Calculated properties

[PW91] ZrTa2WC4 in Cmmm, no. 65, +3% biaxial strain in the (010) plane: density of states N(E) averaged over approximately E_F ± 0.2 eV = 0.337 states/eV per atom